DFT results

Compound	Space group	Case	Method	Remark	Result
an extra Ru atom in amorphous SiBCN with 8% H	-	charge 0, mean over cells	r²SCAN	the glass is a bond-switching model; an electronic state is unsure	Bader net charge qB of Ru at the top of the migration barrier 0.13 e; E_strain of the glass (transition state of migration) 3.12 eV
hexagonal La2O3	P-3m1	F on O's site, on the O site with 6 La neighbours at a mean 2.73 Å, net spin 0 μB at charge +1 and 1 μB at charge 0	DD-r2SCAN	such values missed their lab check	E_rel (q = +1, from the q = 0 geometry) 1.07 eV; Huang–Rhys factor on the q = +1 potential energy surface, starting from the q = 0 structure 30; effective phonon energy ħΩ in charge state +1, along the +1/0 configuration coordinate 30 meV; effective phonon energy ħΩ in charge state 0, along the +1/0 configuration coordinate 28 meV